Computed values

Within r2SCAN+U, trigonal CuBe₄O₄F (#156) is found to have an energy of formation of -2.7 eV/atom.
monoclinic KVWO₆ (#9) was studied in HSEsol, where its energy of formation equals -2.3 eV/atom.
monoclinic Y₉HgTaMo₅O₃₂ (#3) was studied in PBEsol, where its energy of formation equals -2.9 eV/atom.
orthorhombic lanthanum vanadite (LaVO₃) (#62) was studied in r2SCAN+U, where its energy of formation equals -3.3 eV/atom.